r2SCAN meta-GGA run on H at an interstitial site in amorphous In-Hf-Zn oxide (In:Hf:Zn = 3:1:2 at. ratio), 145-atom model no. 6 (remark: a learned potential made the glass; not checked against measurements; the RPA puts such levels lower in energy) finished: (+1/-1) CTL below the CBM (minimum-energy site for each charge, hydridic H only at -1) = -0.98 eV, energy of the conduction band minimum relative to the (+1/-1) transition level, between each charge state's most favourable site = -0.39 eV
HSE06 ΔSCF run on amorphous InGaZnO4 with an amorphous Al2O3 overlayer, Zn atom (bonded to 4 O at 1.97 to 2.03 Å; 1.9 Å from the defect's centre; 4.1 Å into the amorphous InGaZnO4 from the interface) at an O vacancy (charge +2; 3.9 Å into the amorphous InGaZnO4 from the interface) in a stack (remark: atoms' shifts narrowly missed their lab check; one small model of the interface; includes a wider rearrangement of the stack; an unsure alignment) finished: Zn 2p BE shift (reference: mean peak position inside the amorphous InGaZnO4, defect absent) = 0.58 eV
r2SCAN meta-GGA run on Al_Mo substitutional defect at the coincidence-site interface of tetragonal-phase MoSi2(110) and Ti-terminated TiN(111), most open Mo site substituted (one solute per 0.71 nm²), 4:9 commensurate cells, misorientation 0.1°, TiN strains 0.9% and 0.6% (remark: not checked against measurements; an idealized interface, with no sites tried inside the TiN) finished: impurity segregation energy with respect to a substitutional lattice site in bulk MoSi2 (negative if bound) = -2.09 eV
HSE06-D3(BJ)//r2SCAN+rVV10 run on (111) surface of silicon with every outermost atom terminated by a single hydrogen atom, etch step (*Si)2SiBr2 + HBr(g) → (*Si)SiBr3 + *SiH (HBr breaking the Si-Si back bond; once the site has reacted with 1 HBr), 1.15 nm² slab model (remark: r2SCAN+rVV10 missed its lab check on barriers; other bonds change too) finished: intrinsic activation barrier (referenced to the adsorbed reactants) = 2.01 eV, transition-state energy relative to the separated reactants = 1.71 eV, reverse barrier = 0.40 eV, overall forward barrier (maximum energy rise between any two states in reaction order) = 2.01 eV
LDA + Landauer transport run on manganese at a Σ13 (510)[001] symmetrical tilt grain boundary in body-centered cubic molybdenum, solute in place of Mo, solute density per area 3.95 nm⁻² (remark: the same calculation in r2SCAN missed its lab check on pure metals' clean boundaries; the functionals differ widely on the added resistance; what a magnetic solute adds depends strongly on the functional; the functionals differ on the solute's moment; may not be converged; its magnetic state is unsure) finished: specific resistance, ↑ spin channel only = 1.25 fΩ m², spin-down specific resistance = 1.25 fΩ m²
r2SCAN molecular dynamics run on AlAs in F-43m, Al knock-on, 4-fold coordinated by As, 144 atoms in the cell, 0 K, knock-on direction ≈3° from [110] and 38° from an outward bond vector, Al atom 4.0 Å ahead and 0.2 Å off that line finished: max. KE of any other atom (E_PKA = 6.91 eV) = 1.4 eV, max. KE of any other atom (E_PKA = 8.29 eV) = 1.3 eV, max. KE of any other atom (E_PKA = 9.95 eV) = 1.4 eV, max. KE of any other atom (E_PKA = 10.9 eV) = 1.5 eV, max. KE of any other atom (E_PKA = 11.9 eV) = 1.5 eV
HSE06 hybrid DFT run on alpha-quartz O2Si, sulfur–phosphorus complex (S_O–P_Si), charge-state-specific ground-state geometry (remark: the pair may not be bound; the supercell may bias an open shell's anisotropy; not checked against measurements) finished: ΔE^f (q = +2, EF = Ev, hydrostatic, ΔV/V0 = -1.5%) = -6 meV, strain-induced shift in formation energy under -2% in-plane biaxial strain on (001), q = +2, EF = E_VBM = -29 meV, formation enthalpy change of the defect in charge state +2 with uniaxial loading along [100] to -1% strain, preferred orientation, Fermi energy at the valence-band edge = -36 meV, formation enthalpy change of the defect in charge state +2 with uniaxial loading along [100] to +1% strain, preferred orientation, Fermi energy at the valence-band edge = 9 meV
r2SCAN ΔSCF on r2SCAN+rVV10 geometries run on bare W(110), C atom (bonded to 2 H and 2 C; C-C 1.52 Å) of intact adsorbed BuSH, coverage 0.88 per nm² (remark: not checked against measurements; at best metastable, as a reacted form is lower; the hole is probably overscreened in this small cell; a charge-transfer final state, so the main line may lie higher) finished: core-level C 1s binding-energy shift (relative to C bonded to 2 H and 2 C in gaseous BuSH, 1.52 and 1.53 Å from its heavy neighbours, after adding the adsorbate-free surface's work function) = -0.73 eV, final-state (screening) part of the C 1s shift (relative to C bonded to 2 H and 2 C in gaseous BuSH, 1.52 and 1.53 Å from its heavy neighbours, after adding the adsorbate-free surface's work function) = -1.66 eV